DFT results

orthorhombic Pd₃S(001)/monoclinic XeF₃(010) Schottky contact by r²SCAN+rVV10 with HSE06 band edges (remark: this method failed a lab check: a barrier's change between two metals on one substrate) => Schottky barrier to the conduction band 1.97 eV, Schottky barrier to the valence band 2.26 eV